Simulation summary

crystal & case & method & remark & result \\
\hline
hydroxylated m-ZrO2(-111) with 4.5 bridging OH/nm² & tetrakis(dimethylamido)hafnium adsorbed on a full inhibitor layer of acetic acid (bound by AcOH + OH* → C2H3O2* + H2O; 4.5 per nm²), less one molecule per cell,, cell footprint 1.33 nm² & r2SCAN+rVV10 & - & shortest nitrogen–hydrogen distance, from the molecule to the surface 1.49 angstrom; d(Hf_mol···O_inh), shortest 2.42 angstrom; Hf height of the precursor above the pristine layer's top heavy atom 0.6 angstrom; Bader charge of the adsorbate 0.12 e \\
amorphous HfO2 with 6.7 OH per nm² & (tert-butyl)(dimethylamino)dimethylsilane adsorbed, 1.19 nm² cell & r2SCAN+rVV10 & one patch of a glass that a learned potential made & shortest nitrogen–hydrogen distance, from the molecule to the surface 1.84 angstrom; Bader charge of the adsorbate 0.05 e \\
amorphous Si3N4 surface with 4.3 NH2 nm⁻² and 4.3 NH nm⁻² & tetrakis(dimethylamido)hafnium adsorbed on a full inhibitor layer of dichlorodimethylsilane (bound by SiMe2Cl2 + H* → SiC2H6Cl* + HCl; 2.6 per nm²), less one molecule per cell,, cell footprint 1.16 nm² & r2SCAN+rVV10 & one patch of a glass that a learned potential made; the slab has a lower form & shortest nitrogen–hydrogen distance, from the molecule to the surface 2.31 angstrom; Hf height of the precursor above the pristine layer's top heavy atom 2.0 angstrom; Bader charge of the adsorbate 0.01 e \\
fully H-covered 4H-SiC(0001) with one adatom on each top Si site & (dimethylamino)trimethylsilane adsorbed, cell footprint 0.98 nm² & r2SCAN+rVV10 & on the hexagonally stacked one of this polytype's two terraces & shortest nitrogen–hydrogen distance, from the molecule to the surface 2.72 angstrom; Bader charge of the adsorbate -0.01 e \\
O-covered TiN(111) (1 ML O in the sites the next N layer would occupy), 1/3 of the O carrying H & bis(dimethylamino)dimethylsilane adsorbed, cell footprint 0.93 nm² & r2SCAN+rVV10 & - & shortest nitrogen–hydrogen distance, from the molecule to the surface 1.51 angstrom; maximum adsorption-induced Si–N bond stretching in the molecule 4 %; Bader charge of the adsorbate 0.13 e \\
non-crystalline TiO2 with 4.1 surface OH groups per square nanometer & tetrakis(dimethylamido)titanium adsorbed on a full inhibitor layer of (dimethylamino)trimethylsilane (bound by SiMe3(NMe2) + H* → SiC3H9* + C2H7N; 3.4 per nm²), less one molecule per cell,, cell footprint 1.46 nm² & r2SCAN+rVV10 & one patch of a glass that a learned potential made & shortest nitrogen–hydrogen distance, from the molecule to the surface 1.70 angstrom; Ti height of the precursor above the pristine layer's top heavy atom 0.5 angstrom; Bader charge of the adsorbate 0.08 e \\
non-crystalline SiO2 with 4.1 surface OH groups per square nanometer & NH3 adsorbed on a full inhibitor layer of bis(dimethylamino)dimethylsilane (bound by SiMe2(NMe2)2 + H* → SiC4H12N* + C2H7N; 2.1 per nm²), cell footprint 1.45 nm² & r2SCAN+rVV10 & one patch of a glass that a learned potential made; the slab has a lower form & shortest nitrogen–hydrogen distance, from the molecule to the surface 1.61 angstrom; Bader charge of the adsorbate 0.07 e \\